compound  symmetry  method  result
Y2Zn3Al  Cm  DFT (LDA)  density of states within about 0.2 eV of the Fermi energy 0.584 states/eV per atom
MgCdPb2P4  I-4  DFT-PBEsol  volume 26.4 Å^3/atom